monoclinic Ag4GeSe6Si (space group Cm) | PBE0 | V/N 25.4 Å3/atom
tetragonal CGe2Si2Sn (space group I-4m2) | MS-B86bl | V/N 19.1 Å3/atom